First-principles data

## YNbO₄(010) [C2/c] with a HfSiO₄(110) [I4₁/amd] overlayer
r²SCAN+rVV10 results
work of interfacial separation: 1.08 J m⁻²
closest atomic contact across the interface: 2.07 Å
dipole-induced potential shift at the interface: 0.77 eV